Calculations on an O atom (bonded to 2 Ga and 2 Zn; 3.15 Å from the defect) at an O vacancy (charge +2; the missing O was bonded to 1 In and 2 Ga; nearest metals Ga at 2.2 Å, In at 2.3 Å, Ga at 2.4 Å, Ga at 3.4 Å and Zn at 3.5 Å) in amorphous In-Ga-Zn oxide (In:Ga:Zn = 2:3:1) with r²SCAN (remark: such values missed their lab check; a learned potential made the glass) yield a ¹⁷O quadrupole coupling constant (C_Q) of 2.36 MHz and an asymmetry ηQ of the quadrupole coupling tensor of 0.77.
Calculations on (Zn, Si)-codoped w-AlN with Zn on 8.33% and Si on 8.33% of cation sites (single-domain (0001) epitaxial film, +2% biaxial strain, alloy modeled by one Al40Zn4Si4N48 SQS) with PBEsol (remark: not checked against measurements) yield a piezoelectric modulus e33 of 1.90 C/m2, a piezoelectric modulus e31 of -0.49 C/m2, a piezoelectric modulus e15 of -0.21 C/m2 and a clamped-film piezoelectric coefficient e31,f of -1.16 C/m2.
With rev-vdW-DF2 on r2SCAN+rVV10 geometries, we obtain for the reaction Si-O + CH3OH → Si-OCH3 + H-O of one molecule with one Si-O bond in SiO2 in the amorphous state (attack on the Si of an SiO4 unit at one 1.63 Å bond chosen for a low saddle point, leaving O shared by 2 Si with a bridging angle of 125°) (remark: the same calculation in r2SCAN+rVV10 missed its lab check on reaction energies; a learned potential made the glass) a product-state energy with the free molecule plus empty glass as the zero of energy (negative = more stable) of -0.58 eV.
Calculations on CF3COOH adsorbed on Si(100)-(2×1), with one Cl on each dimer atom (coverage 0.85 per nm², reacted: 1 of its O on 1 Si, 1 of its C on 1 Si, inserted into a surface bond, and in the surface 1 Si-Si bond opened) with HSE06-D3//r2SCAN+rVV10 (remark: not checked against measurements; other products may be lower) yield a reactive adsorption energy relative to the gas-phase molecule (negative = exothermic) of -0.28 eV.
With r2SCAN+rVV10, we obtain for the reaction HfCp2Me2 → Hf(C5H5)2Me* + Me* (HfCp2Me2 = bis(cyclopentadienyl)dimethylhafnium) on amorphous Al2O3 with 7.2 OH per nm² (1.11 nm² cell) (remark: not checked against measurements; one patch of a glass that a learned potential made; other bonds change too; the slab has a lower form) an energy of the adsorbed products relative to the separated reactants, with surface annealing of -1.53 eV.
With one-shot HSE06 on r2SCAN+rVV10 orbitals and geometries, we obtain for a free-standing (001) slab of polar orthorhombic (Pca21) ZrO2 with 6 cation layers (27 Å² surface cell with NH occupying 2 of the O sites on each side, polar along [001], faces identified by polarization as cut) (remark: not checked against measurements) an E(parent bulk) − E(monoclinic P21/c bulk) of 62.4 meV per cation.
Calculations on ZrO2:(In,Nb) in the polar Pca2₁ phase, on 12.5% and 12.5% of cation sites respectively (all stresses relaxed to zero, one SQS model Zr24In4Nb4O64, homogeneous (not domain-wall) switching with polar and spacer layers swapped) with PBEsol (remark: the same calculation in r2SCAN+rVV10 missed its lab check; real films switch at far lower fields) yield an intrinsic switching field from the maximum slope of the energy path, forward of 8.4 MV/cm and an intrinsic coercive field from max. dE/dP along the path, backward switching of 8.8 MV/cm.
Calculations on MnP-type PdGe (r2SCAN-relaxed structure, b < a < c) with LAK yield a ρλ along the a axis at constant λ of 12.7 ×10⁻¹⁶ Ω m², a ρ₀λ product along b (constant mean free path approximation) of 14.7 ×10⁻¹⁶ Ω m², a (ρ₀λ)_c, constant mean free path of 18.9 ×10⁻¹⁶ Ω m² and a resistivity × mean free path (constant MFP, based on direction-averaged conductivity) of 15.0 ×10⁻¹⁶ Ω m².
Calculations on the initial uptake of bis(ethylcyclopentadienyl)ruthenium after the inhibitor methoxytrimethylsilane (100 Pa; a full layer wherever it stays) on bare Ru(0001) versus amorphous Si3N4 with surface densities of 4.3 nm⁻² NH2 and 4.3 nm⁻² NH (at 10 Pa precursor) with transition-state theory on rev-vdW-DF2//r2SCAN+rVV10 (no better than guessing on published processes) (remark: this method missed its lab check on sticking probabilities; first steps on ideal surfaces, not a film's selectivity; one patch of a glass that a learned potential made; the slab has a lower form; this approach missed its lab check on selectivity; uptake on Ru(0001) is rough; uptake on Si3N4 is rough) yield a log10 of the uptake rate ratio of Ru(0001) to Si3N4 at 150 °C of 11.4, a log10 of the uptake rate ratio of Ru(0001) to Si3N4 at 250 °C of 9.2 and a log10 of the uptake rate ratio of Ru(0001) to Si3N4 at 350 °C of 7.7.
Calculations on a zirconium-on-hafnium substitution adjacent to an oxygen interstitial (Zr_Hf–O_i) in monoclinic HfO2 (charge +2, C1 symmetry, atom: the defect's O, with 2 O and 2 Hf as neighbours) with r²SCAN yield a maximum eigenvalue of the atom's 3×3 on-site Hessian block (all other atoms frozen) of 23.3 eV/Å², an intermediate principal value of the onsite force-constant tensor Φii (all other atoms clamped) of 14.0 eV/Å² and a lowest eigenvalue of the single-atom Hessian (all other atoms frozen) of 7.10 eV/Å².
With LAK on r2SCAN geometries, we obtain for an In atom (bonded to 6 O; 2.82 Å from the defect) at interstitial H (charge -1; as a hydroxyl; nearest metals Ga at 2.3 Å, Zn at 2.4 Å, Zn at 2.5 Å, Ga at 2.6 Å and In at 2.8 Å) in amorphous InGaZnO_x (In/Ga/Zn molar ratio 1/1/2) (remark: such values missed their lab check, which had only other elements; a learned potential made the glass; metals trap two of the electrons, and in HSE06 such forms are almost never as stable as charge +1; includes a lasting rearrangement of the glass; the sign means little, as η is near 1) a ¹¹⁵In NMR quadrupolar coupling parameter C_Q of -177 MHz.
With PBEsol, we obtain for pseudomorphic Re on Ta(110) (remark: the same calculation in r2SCAN+rVV10 missed its lab check on wetting) a formation energy per atom of monolayer 1 relative to the unstrained bulk metal (negative = wetting) of 0.15 eV, an energy per atom to add ML 2, referenced to strain-free bulk metal of 0.63 eV, an energy per atom to add ML 3, referenced to strain-free bulk metal of 0.16 eV, an areal energy cost of depositing the first monolayer from the bulk metal (negative if favorable) of 0.32 J/m^2, a −E_ads per atom for the first monolayer, relative to free atoms (positive = bound) of 8.64 eV and an energy of the substrate-capped first monolayer relative to the uncapped overlayer, per film atom of -0.42 eV.
Calculations on La on Ge's site in α-GeTe in R3m (in the growth that favours it most, with chemical potentials relative to the elements of -4.73 eV for La and 0 eV for Ge) with r2SCAN+rVV10 with HSE06 band edges (remark: not checked against measurements) yield a formation energy at the VBM for charge state +1 of 1.29 eV and a formation energy with the Fermi level at midgap of 1.65 eV.
With rev-vdW-DF2 on r2SCAN+rVV10 geometries, we obtain for single Sr atom on freestanding pristine monolayer 1T-PtSe2 (remark: not checked against measurements; may not be converged) an out-of-plane migration barrier through the layer from the landing site of 2.47 eV.
Calculations on ZrNiP2 in P4/nmm (r2SCAN structure) with r2SCAN+SOC yield a ρλ along the a axis at constant λ of 15.3 ×10⁻¹⁶ Ω m², a (ρ₀λ)_c, constant mean free path of 55.9 ×10⁻¹⁶ Ω m² and a resistivity × mean free path (constant MFP, based on direction-averaged conductivity) of 20.2 ×10⁻¹⁶ Ω m².
With ωB97M-V/C-PCM//B3LYP-D4, we obtain for the aqueous cleavage of the Zn-O bond of Zn(OH)(H2O)2-OZn(OH)(H2O)2 (a cluster model of an oxide of In, Ga, Zn or Sn, such as IGZO or ITO) by acetic acid (with 3 extra explicit water molecules and 1 M etchant, route where the new group first attaches to the metal) (remark: this method missed its lab check; includes the metal's uptake of water; the metal may hold too few waters; forms with a further bridge, which can be much lower, were left out) a Gibbs free energy of the reactant complex relative to the separated reactants at 25 °C of -28.1 kJ/mol, a free energy of the Zn–O bond-forming transition state TS1 relative to the isolated reactants at 25 °C of -33.4 kJ/mol, a Gibbs energy with respect to the infinitely separated reactants of the intermediate with the bond intact and a new group other than water coordinated to the metal at 25 °C of -52.1 kJ/mol, a ΔG of TS2 vs. separated reactants (Zn–O cleavage, 25 °C) of -20.7 kJ/mol and a G_rel of the product complex (25 °C, reference: infinitely separated reactants) of -33.5 kJ/mol.